Relaxed structures from a DFT study of these cases:
- H2O adsorbed on a full inhibitor layer of methanethiol (bound by MeSH → CH3S* + ½ H2; 6.3 per nm²) on bare Ru(0001)
- the reaction CH3S* + H2O → MeSH + OH* at a full inhibitor layer of methanethiol (bound by MeSH → CH3S* + ½ H2; 6.3 per nm²) on bare Ru(0001)

They can include metastable forms and reference structures, such as a clean host or a free molecule. Learned potentials proposed many of the starting structures, and made any amorphous part.

A slab (C10H32ORu100S10), relaxed in r2SCAN+rVV10 with the first 50 atoms held:
153
Lattice="13.485 0 0 -6.7425 11.6784 0 0 0 25" pbc="T T F"
Ru 0 1.557 6
Ru 2.697 1.557 6
Ru 5.394 1.557 6
Ru 8.091 1.557 6
Ru 10.788 1.557 6
Ru -1.349 3.893 6
Ru 1.348 3.893 6
Ru 4.045 3.893 6
Ru 6.742 3.893 6
Ru 9.439 3.893 6
Ru -2.697 6.229 6
Ru 0 6.229 6
Ru 2.697 6.229 6
Ru 5.394 6.229 6
Ru 8.091 6.229 6
Ru -4.046 8.564 6
Ru -1.349 8.564 6
Ru 1.348 8.564 6
Ru 4.045 8.564 6
Ru 6.742 8.564 6
Ru -5.394 10.9 6
Ru -2.697 10.9 6
Ru 0 10.9 6
Ru 2.697 10.9 6
Ru 5.394 10.9 6
Ru 1.348 0.779 8.126
Ru 4.045 0.779 8.126
Ru 6.742 0.779 8.126
Ru 9.439 0.779 8.126
Ru 12.136 0.779 8.126
Ru 0 3.114 8.126
Ru 2.697 3.114 8.126
Ru 5.394 3.114 8.126
Ru 8.091 3.114 8.126
Ru 10.788 3.114 8.126
Ru -1.349 5.45 8.126
Ru 1.348 5.45 8.126
Ru 4.045 5.45 8.126
Ru 6.742 5.45 8.126
Ru 9.439 5.45 8.126
Ru -2.697 7.786 8.126
Ru 0 7.786 8.126
Ru 2.697 7.786 8.126
Ru 5.394 7.786 8.126
Ru 8.091 7.786 8.126
Ru -4.046 10.121 8.126
Ru -1.349 10.121 8.126
Ru 1.348 10.121 8.126
Ru 4.045 10.121 8.126
Ru 6.742 10.121 8.126
Ru 10.793 1.549 10.23
Ru 2.698 1.554 10.216
Ru 8.086 1.575 10.24
Ru -1.339 3.884 10.239
Ru 1.332 3.905 10.244
Ru 4.055 3.88 10.232
Ru 9.443 3.894 10.227
Ru -2.695 6.22 10.231
Ru 2.697 6.226 10.226
Ru 5.402 6.229 10.236
Ru -4.044 8.567 10.233
Ru -1.336 8.555 10.24
Ru 4.048 8.56 10.241
Ru 0.012 10.897 10.243
Ru 2.699 10.893 10.226
Ru 5.402 10.894 10.24
Ru 5.377 1.549 10.267
Ru 0.006 1.554 10.26
Ru 6.747 3.896 10.262
Ru 0.004 6.229 10.261
Ru 8.077 6.243 10.253
Ru 1.332 8.574 10.251
Ru 6.747 8.566 10.261
Ru -5.397 10.914 10.257
Ru -2.7 10.914 10.268
Ru 1.346 0.76 12.318
Ru 6.757 0.806 12.302
Ru 9.43 0.78 12.276
Ru 12.166 0.813 12.317
Ru 2.688 3.122 12.262
Ru 8.101 3.11 12.319
Ru 10.786 3.121 12.279
Ru 5.426 3.175 12.339
Ru 1.352 5.43 12.313
Ru -1.325 5.475 12.319
Ru 4.037 5.465 12.278
Ru 9.437 5.453 12.288
Ru -2.7 7.788 12.278
Ru 2.686 7.782 12.285
Ru 5.419 7.824 12.331
Ru 8.094 7.775 12.325
Ru -4.063 10.113 12.313
Ru -1.315 10.112 12.304
Ru 1.349 10.103 12.326
Ru 4.037 10.137 12.296
Ru -0.023 3.079 12.359
Ru 6.713 5.433 12.35
Ru -0.028 7.743 12.361
Ru 6.714 10.094 12.351
Ru 4.1 0.766 12.551
S 2.638 1.742 14.02
S 9.53 3.948 14.016
S 2.772 6.297 14.017
S -3.953 8.596 14.028
S 2.713 10.976 14.011
S -1.149 11.57 14.06
S -0.995 1.965 14.336
S 5.74 4.431 14.319
S -0.979 6.616 14.341
S 5.732 9.076 14.31
H 1.15 9.275 15.039
H 0.684 0.329 15.134
H 0.532 4.825 15.101
H 7.296 2.743 15.224
H 7.281 7.395 15.233
H 0.01 8.43 15.498
C -0.116 0.919 15.576
C 6.764 3.61 15.613
C 0.006 5.653 15.571
C 6.738 8.256 15.618
C 2.958 2.279 15.741
H 3.913 2.804 15.736
H 11.163 3.87 15.748
H 4.384 6.68 15.718
H -2.311 8.891 15.742
C 10.083 4.002 15.76
C 3.314 6.485 15.75
C -3.371 8.64 15.763
C 3.033 11.156 15.801
H 10.33 0.407 15.927
O 0.712 8.992 15.861
C -1.319 11.652 15.874
H 12.614 0.244 15.982
H 2.153 2.97 15.995
H 7.464 4.34 16.016
H 7.421 8.992 16.036
H 0.699 6.325 16.073
H 3.627 10.298 16.119
H -2.327 11.341 16.141
H 5.617 0.995 16.196
H 9.8 4.966 16.182
H 2.759 7.318 16.183
H -3.511 7.652 16.199
H 9.61 3.184 16.302
H -0.72 5.279 16.296
H 3.115 5.555 16.282
H -3.943 9.389 16.309
H -0.583 10.955 16.276
H 2.079 11.184 16.325
H 2.959 1.428 16.419
H 0.262 1.565 16.369
H 6.07 3.316 16.404
H 6.032 7.947 16.392

A slab (C10H32ORu100S10), relaxed in r2SCAN+rVV10 with the first 50 atoms held:
153
Lattice="13.485 0 0 -6.7425 11.6784 0 0 0 25" pbc="T T F"
Ru 0 1.557 6
Ru 2.697 1.557 6
Ru 5.394 1.557 6
Ru 8.091 1.557 6
Ru 10.788 1.557 6
Ru -1.349 3.893 6
Ru 1.348 3.893 6
Ru 4.045 3.893 6
Ru 6.742 3.893 6
Ru 9.439 3.893 6
Ru -2.697 6.229 6
Ru 0 6.229 6
Ru 2.697 6.229 6
Ru 5.394 6.229 6
Ru 8.091 6.229 6
Ru -4.046 8.564 6
Ru -1.349 8.564 6
Ru 1.348 8.564 6
Ru 4.045 8.564 6
Ru 6.742 8.564 6
Ru -5.394 10.9 6
Ru -2.697 10.9 6
Ru 0 10.9 6
Ru 2.697 10.9 6
Ru 5.394 10.9 6
Ru 1.348 0.779 8.126
Ru 4.045 0.779 8.126
Ru 6.742 0.779 8.126
Ru 9.439 0.779 8.126
Ru 12.136 0.779 8.126
Ru 0 3.114 8.126
Ru 2.697 3.114 8.126
Ru 5.394 3.114 8.126
Ru 8.091 3.114 8.126
Ru 10.788 3.114 8.126
Ru -1.349 5.45 8.126
Ru 1.348 5.45 8.126
Ru 4.045 5.45 8.126
Ru 6.742 5.45 8.126
Ru 9.439 5.45 8.126
Ru -2.697 7.786 8.126
Ru 0 7.786 8.126
Ru 2.697 7.786 8.126
Ru 5.394 7.786 8.126
Ru 8.091 7.786 8.126
Ru -4.046 10.121 8.126
Ru -1.349 10.121 8.126
Ru 1.348 10.121 8.126
Ru 4.045 10.121 8.126
Ru 6.742 10.121 8.126
Ru 10.793 1.549 10.231
Ru 2.698 1.554 10.216
Ru 8.086 1.575 10.24
Ru -1.339 3.884 10.239
Ru 1.332 3.905 10.243
Ru 4.054 3.88 10.232
Ru 9.442 3.894 10.226
Ru -2.695 6.221 10.231
Ru 2.697 6.226 10.226
Ru 5.401 6.229 10.236
Ru -4.045 8.567 10.233
Ru -1.336 8.555 10.239
Ru 4.048 8.561 10.241
Ru 0.012 10.896 10.244
Ru 2.699 10.894 10.226
Ru 5.402 10.894 10.24
Ru 5.377 1.549 10.267
Ru 0.006 1.554 10.26
Ru 6.747 3.896 10.262
Ru 0.004 6.229 10.261
Ru 8.077 6.243 10.253
Ru 1.331 8.574 10.251
Ru 6.747 8.566 10.261
Ru -5.397 10.914 10.258
Ru -2.7 10.914 10.268
Ru 1.347 0.761 12.318
Ru 6.758 0.807 12.302
Ru 9.431 0.78 12.276
Ru 12.166 0.813 12.318
Ru 2.687 3.121 12.261
Ru 8.1 3.11 12.319
Ru 10.786 3.121 12.279
Ru 5.426 3.175 12.34
Ru 1.352 5.43 12.313
Ru -1.325 5.475 12.318
Ru 4.037 5.465 12.279
Ru 9.437 5.454 12.288
Ru -2.7 7.788 12.278
Ru 2.685 7.783 12.285
Ru 5.419 7.825 12.331
Ru 8.095 7.775 12.325
Ru -4.063 10.114 12.314
Ru -1.315 10.112 12.304
Ru 1.349 10.103 12.326
Ru 4.036 10.137 12.296
Ru -0.023 3.079 12.358
Ru 6.713 5.434 12.35
Ru -0.028 7.743 12.361
Ru 6.713 10.094 12.352
Ru 4.101 0.766 12.55
S 2.639 1.742 14.02
S 9.527 3.947 14.015
S 2.77 6.296 14.017
S -3.953 8.595 14.028
S 2.711 10.976 14.011
S -1.149 11.57 14.061
S -0.996 1.965 14.336
S 5.738 4.433 14.319
S -0.98 6.614 14.341
S 5.73 9.078 14.31
H 1.149 9.292 15.046
H 0.698 0.346 15.138
H 0.534 4.826 15.102
H 7.297 2.748 15.224
H 7.281 7.397 15.232
H 0.013 8.429 15.481
C -0.116 0.92 15.577
C 6.761 3.613 15.614
C 0.003 5.652 15.572
C 6.736 8.256 15.617
C 2.957 2.292 15.737
H 3.9 2.839 15.724
H 11.158 3.875 15.75
H 4.377 6.679 15.722
H -2.313 8.878 15.746
C 10.075 3.989 15.761
C 3.308 6.481 15.751
C -3.372 8.625 15.764
C 3.023 11.159 15.802
H 10.358 0.386 15.925
O 0.705 8.995 15.859
C -1.33 11.654 15.872
H 12.62 0.23 15.967
H 2.138 2.965 15.993
H 7.457 4.344 16.02
H 7.418 8.993 16.037
H 0.693 6.326 16.077
H 3.574 10.28 16.138
H -2.333 11.323 16.134
H 5.583 1.001 16.193
H 9.775 4.942 16.195
H 2.75 7.312 16.184
H -3.509 7.632 16.19
H 9.614 3.157 16.291
H -0.723 5.275 16.294
H 3.11 5.55 16.281
H -3.946 9.367 16.317
H -0.583 10.972 16.282
H 2.066 11.236 16.316
H 2.982 1.444 16.418
H 0.243 1.565 16.38
H 6.066 3.314 16.402
H 6.03 7.946 16.39

A slab (C10H30Ru100S10), relaxed in r2SCAN+rVV10 with the first 50 atoms held:
150
Lattice="13.485 0 0 -6.7425 11.6784 0 0 0 25" pbc="T T F"
Ru 0 1.557 6
Ru 2.697 1.557 6
Ru 5.394 1.557 6
Ru 8.091 1.557 6
Ru 10.788 1.557 6
Ru -1.349 3.893 6
Ru 1.348 3.893 6
Ru 4.045 3.893 6
Ru 6.742 3.893 6
Ru 9.439 3.893 6
Ru -2.697 6.229 6
Ru 0 6.229 6
Ru 2.697 6.229 6
Ru 5.394 6.229 6
Ru 8.091 6.229 6
Ru -4.046 8.564 6
Ru -1.349 8.564 6
Ru 1.348 8.564 6
Ru 4.045 8.564 6
Ru 6.742 8.564 6
Ru -5.394 10.9 6
Ru -2.697 10.9 6
Ru 0 10.9 6
Ru 2.697 10.9 6
Ru 5.394 10.9 6
Ru 1.348 0.779 8.126
Ru 4.045 0.779 8.126
Ru 6.742 0.779 8.126
Ru 9.439 0.779 8.126
Ru 12.136 0.779 8.126
Ru 0 3.114 8.126
Ru 2.697 3.114 8.126
Ru 5.394 3.114 8.126
Ru 8.091 3.114 8.126
Ru 10.788 3.114 8.126
Ru -1.349 5.45 8.126
Ru 1.348 5.45 8.126
Ru 4.045 5.45 8.126
Ru 6.742 5.45 8.126
Ru 9.439 5.45 8.126
Ru -2.697 7.786 8.126
Ru 0 7.786 8.126
Ru 2.697 7.786 8.126
Ru 5.394 7.786 8.126
Ru 8.091 7.786 8.126
Ru -4.046 10.121 8.126
Ru -1.349 10.121 8.126
Ru 1.348 10.121 8.126
Ru 4.045 10.121 8.126
Ru 6.742 10.121 8.126
Ru 10.792 1.548 10.234
Ru 2.698 1.554 10.216
Ru 8.088 1.574 10.245
Ru -1.34 3.886 10.241
Ru 1.331 3.906 10.244
Ru 4.054 3.879 10.23
Ru 9.443 3.894 10.227
Ru -2.693 6.22 10.233
Ru 2.697 6.225 10.225
Ru 5.402 6.229 10.236
Ru -4.045 8.567 10.233
Ru -1.337 8.555 10.237
Ru 1.333 8.574 10.245
Ru 4.049 8.56 10.241
Ru 0.011 10.896 10.24
Ru 2.698 10.894 10.228
Ru 5.401 10.895 10.24
Ru 5.377 1.549 10.267
Ru 0.005 1.555 10.262
Ru 6.747 3.895 10.262
Ru 0.004 6.23 10.263
Ru 8.076 6.243 10.252
Ru 6.745 8.566 10.26
Ru -5.398 10.914 10.258
Ru -2.7 10.915 10.268
Ru 1.344 0.761 12.321
Ru 6.758 0.807 12.301
Ru 9.431 0.778 12.285
Ru 12.165 0.815 12.32
Ru 2.688 3.122 12.261
Ru 8.101 3.112 12.318
Ru 10.785 3.124 12.281
Ru 5.426 3.173 12.337
Ru 1.352 5.428 12.316
Ru -1.32 5.481 12.33
Ru 4.039 5.462 12.275
Ru 9.438 5.455 12.288
Ru -2.705 7.791 12.278
Ru 2.686 7.78 12.284
Ru 5.418 7.823 12.33
Ru 8.093 7.775 12.322
Ru -4.066 10.116 12.313
Ru -1.317 10.112 12.3
Ru 1.345 10.097 12.319
Ru 4.033 10.135 12.296
Ru -0.023 3.083 12.362
Ru 6.716 5.431 12.351
Ru -0.027 7.755 12.356
Ru 6.711 10.093 12.351
Ru 4.099 0.766 12.552
S 2.635 1.742 14.02
S 9.536 3.962 14.018
S 2.787 6.294 14.02
S -3.968 8.597 14.027
S 2.688 10.943 14.012
S -1.148 11.563 14.058
S -1.005 1.979 14.335
S 5.755 4.41 14.321
S -0.98 6.704 14.313
S 5.729 9.073 14.309
H 0.67 0.343 15.145
H 7.304 2.704 15.207
H 0.557 4.997 15.204
H 7.281 7.389 15.224
C -0.14 0.926 15.58
C 6.773 3.567 15.606
C 0.026 5.859 15.605
C 6.724 8.238 15.617
C 2.941 2.301 15.738
H 3.881 2.853 15.728
H -2.272 4.088 15.707
C 10.126 4.065 15.748
H 4.466 6.385 15.709
C 3.382 6.475 15.743
H -2.315 8.775 15.743
C -3.39 8.596 15.764
C 3.028 10.983 15.807
C -1.368 11.637 15.869
H 12.586 0.245 15.968
H 10.169 0.29 16.044
H 2.118 2.97 15.987
H 7.474 4.286 16.025
H 0.723 6.579 16.03
H 3.77 10.208 16.011
H 3.071 7.454 16.105
H 7.397 8.972 16.059
H -2.362 11.267 16.115
H 5.503 0.988 16.199
H 9.724 4.973 16.197
H -3.592 7.614 16.191
H 9.787 3.18 16.286
H 2.953 5.677 16.349
H -3.921 9.372 16.314
H 2.1 10.797 16.347
H -0.606 10.996 16.311
H 2.966 1.455 16.423
H 0.224 1.567 16.385
H 6.074 3.261 16.39
H -0.683 5.547 16.375
H 6.008 7.908 16.372

A slab (C9H28ORu100S9), relaxed in r2SCAN+rVV10 with the first 50 atoms held:
147
Lattice="13.485 0 0 -6.7425 11.6784 0 0 0 25" pbc="T T F"
Ru 0 1.557 6
Ru 2.697 1.557 6
Ru 5.394 1.557 6
Ru 8.091 1.557 6
Ru 10.788 1.557 6
Ru -1.349 3.893 6
Ru 1.348 3.893 6
Ru 4.045 3.893 6
Ru 6.742 3.893 6
Ru 9.439 3.893 6
Ru -2.697 6.229 6
Ru 0 6.229 6
Ru 2.697 6.229 6
Ru 5.394 6.229 6
Ru 8.091 6.229 6
Ru -4.046 8.564 6
Ru -1.349 8.564 6
Ru 1.348 8.564 6
Ru 4.045 8.564 6
Ru 6.742 8.564 6
Ru -5.394 10.9 6
Ru -2.697 10.9 6
Ru 0 10.9 6
Ru 2.697 10.9 6
Ru 5.394 10.9 6
Ru 1.348 0.779 8.126
Ru 4.045 0.779 8.126
Ru 6.742 0.779 8.126
Ru 9.439 0.779 8.126
Ru 12.136 0.779 8.126
Ru 0 3.114 8.126
Ru 2.697 3.114 8.126
Ru 5.394 3.114 8.126
Ru 8.091 3.114 8.126
Ru 10.788 3.114 8.126
Ru -1.349 5.45 8.126
Ru 1.348 5.45 8.126
Ru 4.045 5.45 8.126
Ru 6.742 5.45 8.126
Ru 9.439 5.45 8.126
Ru -2.697 7.786 8.126
Ru 0 7.786 8.126
Ru 2.697 7.786 8.126
Ru 5.394 7.786 8.126
Ru 8.091 7.786 8.126
Ru -4.046 10.121 8.126
Ru -1.349 10.121 8.126
Ru 1.348 10.121 8.126
Ru 4.045 10.121 8.126
Ru 6.742 10.121 8.126
Ru 10.793 1.548 10.232
Ru 2.694 1.558 10.217
Ru -1.34 3.891 10.25
Ru 1.333 3.908 10.246
Ru 4.053 3.883 10.236
Ru 9.439 3.896 10.228
Ru -2.691 6.218 10.232
Ru 2.694 6.215 10.219
Ru 5.398 6.225 10.237
Ru -4.043 8.569 10.23
Ru -1.343 8.555 10.224
Ru 1.334 8.58 10.244
Ru 4.046 8.57 10.243
Ru 2.689 10.891 10.231
Ru 5.405 10.894 10.237
Ru 5.378 1.548 10.266
Ru 0.003 1.557 10.261
Ru 8.088 1.568 10.252
Ru 6.748 3.897 10.262
Ru -0.006 6.227 10.258
Ru 8.079 6.244 10.254
Ru 6.748 8.563 10.261
Ru -5.4 10.909 10.263
Ru -2.711 10.917 10.265
Ru 0.031 10.895 10.251
Ru 1.338 0.756 12.316
Ru 6.753 0.819 12.315
Ru 9.421 0.796 12.285
Ru 12.164 0.813 12.315
Ru 2.681 3.13 12.266
Ru 8.098 3.117 12.319
Ru 10.782 3.12 12.278
Ru 5.428 3.171 12.337
Ru 1.296 5.429 12.338
Ru -1.324 5.484 12.289
Ru 4.022 5.459 12.289
Ru 9.448 5.461 12.291
Ru -2.663 7.754 12.287
Ru -0.026 7.821 12.31
Ru 2.71 7.77 12.267
Ru 5.426 7.813 12.325
Ru 8.112 7.776 12.324
Ru -4.061 10.108 12.323
Ru -1.347 10.129 12.263
Ru 4.053 10.129 12.291
Ru -0.031 3.097 12.371
Ru 6.707 5.43 12.351
Ru 6.708 10.082 12.361
Ru 4.083 0.779 12.54
Ru 1.31 10.029 12.545
S 2.608 1.73 14.01
S 9.57 3.984 14.033
S 2.689 6.258 14.01
S -3.882 8.548 14.036
S 2.803 10.996 14.006
S -1.181 11.565 14.045
O 0.478 8.812 14.126
S -1.016 1.974 14.333
S 5.745 4.415 14.323
S 5.768 9.017 14.327
H 1.231 8.291 14.448
H 0.631 0.307 15.14
H 7.291 2.692 15.186
H 7.317 7.294 15.165
C -0.187 0.882 15.568
C 6.766 3.553 15.597
H -2.222 4.531 15.635
C 6.8 8.153 15.588
H -2.05 8.606 15.58
C 10.241 4.165 15.73
C -3.102 8.337 15.688
C 2.897 2.216 15.75
H 3.863 2.72 15.782
C 3.046 6.243 15.805
C 2.689 10.64 15.795
C -1.449 11.529 15.849
H 12.522 0.195 15.909
H 2.099 2.914 16.003
H 7.475 4.263 16.02
H 3.849 6.959 15.976
H -3.193 7.284 15.951
H 7.511 8.866 16.004
H 3.514 9.967 16.035
H 1.725 10.169 15.985
H -2.465 11.186 16.037
H 3.372 5.241 16.081
H 10.237 3.185 16.206
H 5.456 0.847 16.257
H 9.617 4.87 16.277
H 2.141 6.529 16.342
H -0.727 10.822 16.257
H 2.783 11.58 16.337
H 2.869 1.347 16.405
H 0.154 1.496 16.403
H 6.069 3.241 16.379
H 6.109 7.829 16.37
H -3.609 8.962 16.423

A slab (C9H28ORu100S9), relaxed in r2SCAN+rVV10 with the first 50 atoms held:
147
Lattice="13.485 0 0 -6.7425 11.6784 0 0 0 25" pbc="T T F"
Ru 0 1.557 6
Ru 2.697 1.557 6
Ru 5.394 1.557 6
Ru 8.091 1.557 6
Ru 10.788 1.557 6
Ru -1.348 3.893 6
Ru 1.348 3.893 6
Ru 4.045 3.893 6
Ru 6.742 3.893 6
Ru 9.44 3.893 6
Ru -2.697 6.228 6
Ru 0 6.228 6
Ru 2.697 6.228 6
Ru 5.394 6.228 6
Ru 8.091 6.228 6
Ru -4.045 8.564 6
Ru -1.348 8.564 6
Ru 1.348 8.564 6
Ru 4.045 8.564 6
Ru 6.742 8.564 6
Ru -5.394 10.9 6
Ru -2.697 10.9 6
Ru 0 10.9 6
Ru 2.697 10.9 6
Ru 5.394 10.9 6
Ru 1.348 0.779 8.126
Ru 4.045 0.779 8.126
Ru 6.742 0.779 8.126
Ru 9.44 0.779 8.126
Ru 12.136 0.779 8.126
Ru 0 3.114 8.126
Ru 2.697 3.114 8.126
Ru 5.394 3.114 8.126
Ru 8.091 3.114 8.126
Ru 10.788 3.114 8.126
Ru -1.348 5.45 8.126
Ru 1.348 5.45 8.126
Ru 4.045 5.45 8.126
Ru 6.742 5.45 8.126
Ru 9.44 5.45 8.126
Ru -2.697 7.786 8.126
Ru 0 7.786 8.126
Ru 2.697 7.786 8.126
Ru 5.394 7.786 8.126
Ru 8.091 7.786 8.126
Ru -4.045 10.121 8.126
Ru -1.348 10.121 8.126
Ru 1.348 10.121 8.126
Ru 4.045 10.121 8.126
Ru 6.742 10.121 8.126
Ru 2.699 1.554 10.215
Ru 10.793 1.55 10.234
Ru 1.33 3.899 10.239
Ru 4.056 3.884 10.235
Ru 9.443 3.895 10.234
Ru -2.693 6.214 10.23
Ru 0.002 6.229 10.247
Ru 2.701 6.225 10.225
Ru 5.4 6.227 10.241
Ru 8.075 6.246 10.248
Ru -4.05 8.569 10.231
Ru -1.334 8.559 10.222
Ru 4.048 8.56 10.243
Ru 0.01 10.898 10.241
Ru 2.697 10.895 10.229
Ru 5.401 10.894 10.241
Ru 0.004 1.554 10.261
Ru 5.376 1.55 10.27
Ru 8.09 1.577 10.252
Ru -1.342 3.89 10.256
Ru 6.75 3.896 10.268
Ru 1.331 8.572 10.255
Ru 6.744 8.566 10.261
Ru -5.398 10.911 10.266
Ru -2.702 10.913 10.269
Ru -2.703 7.79 12.245
Ru 1.344 0.762 12.32
Ru 6.761 0.815 12.307
Ru 9.432 0.782 12.287
Ru 12.164 0.813 12.318
Ru 2.69 3.118 12.258
Ru 8.104 3.116 12.324
Ru 10.785 3.129 12.292
Ru 5.426 3.176 12.341
Ru 1.343 5.415 12.295
Ru -1.306 5.515 12.324
Ru 4.03 5.466 12.295
Ru 9.442 5.459 12.287
Ru -0.055 7.75 12.325
Ru 2.682 7.781 12.288
Ru 5.418 7.821 12.333
Ru 8.1 7.772 12.327
Ru -4.062 10.11 12.324
Ru -1.317 10.11 12.295
Ru 1.342 10.097 12.322
Ru 4.033 10.132 12.296
Ru -0.021 3.08 12.367
Ru 6.718 5.431 12.352
Ru 6.712 10.09 12.356
Ru 4.102 0.762 12.542
S 2.638 1.736 14.015
S 2.689 6.274 14.02
S -3.921 8.533 14.034
S 2.683 10.939 14.004
S 9.603 4.023 14.059
O -0.776 6.664 14.08
S -1.162 11.54 14.062
S -0.998 1.957 14.337
S 5.764 4.416 14.327
S 5.743 9.055 14.32
H 0.01 6.228 14.444
H 0.698 0.335 15.136
H 7.307 2.684 15.187
H 7.263 7.328 15.199
H -2.26 5.026 15.498
C -0.131 0.89 15.571
C 6.789 3.55 15.596
C 6.774 8.215 15.599
H -2.138 8.262 15.609
C 2.92 2.309 15.732
H 3.874 2.837 15.736
C 10.394 4.343 15.681
C -3.222 8.202 15.699
C 3.119 6.438 15.788
H 3.992 7.088 15.835
C 2.933 10.971 15.811
C -1.551 11.473 15.846
H 12.605 0.181 15.925
H 2.106 3.001 15.949
H 10.284 0.167 16.041
H 7.507 4.257 16.008
H -3.514 7.19 15.975
H 7.51 8.926 15.973
H -2.578 11.125 15.953
H 10.759 3.393 16.07
H 3.451 10.054 16.092
H 3.359 5.451 16.181
H 5.319 0.786 16.276
H 2.271 6.881 16.31
H -0.86 10.763 16.3
H 1.959 11.044 16.294
H 0.203 1.519 16.397
H 2.909 1.472 16.428
H 6.097 3.245 16.385
H 9.659 4.788 16.352
H 6.092 7.94 16.406
H -3.619 8.922 16.414
